* Mg2Pd2In in P4/mbm: DFT (r2SCAN) volume 18 Å³ per atom
* monoclinic Y6SiP2Se3 in C2/m: DFT (r2SCAN) volume 24 Å³ per atom